Within DFT-PBEsol, Bi2 F8 Fe1 (space group C2/m) (ε_biax = +1% in the (001) plane) is found to have a largest on-site spin moment of 3.432 μ_B, a strain energy of 0.925 meV/atom and an average in-plane normal stress (+ tensile, − compressive) of 1.002 GPa.